Calculated properties

According to HSE06, As incorporated on the Cu sublattice in L12 PdCu₃ (doped with 8.33% arsenic) has an electronic density of states near the Fermi level (within about 0.4 eV) of 0.185 states/eV per atom. At the v2-sregTM level, Al₁₂Si (Im3̄) (remark: doubtful) shows an electronic density of states near the Fermi level (within about 0.4 eV) of 0.439 states/eV per atom. At the HSE06 level, Si incorporated on the Al sublattice (7-fold site) in SrCu₂Al₃ (Cmcm) (1 out of 12) shows an electronic density of states near the Fermi level (within about 0.4 eV) of 0.175 states/eV per atom. At the HISS level, PtPd3Bi8 (R-3) shows an electronic density of states near the Fermi level (within about 0.4 eV) of 0.351 states/eV per atom. At the MS-PBEl level, YAsTe (P4/nmm) shows an electronic density of states near the Fermi level (within about 0.4 eV) of 0.314 states/eV per atom. According to BEEF-vdW, HfTiPt3Ni3 (Fmmm) (remark: doubtful: the average over energy may be far from the value at the Fermi level itself, and can even change the other way) has an electronic density of states near the Fermi level (within about 0.4 eV) of 0.571 states/eV per atom. According to r²SCAN+rVV10, Sn incorporated on the Ge sublattice (site 2 of 3) in Ge₃Sb₂SeTe₅ (P1) (1 out of 9) (remark: doubtful) has an electronic density of states near the Fermi level (within about 0.4 eV) of 0.224 states/eV per atom. At the HSE06 level, Bi incorporated on the Sb sublattice in Ca₅Sb₃ (P6₃/mcm) (1 out of 12) shows an electronic density of states near the Fermi level (within about 0.4 eV) of 0.216 states/eV per atom.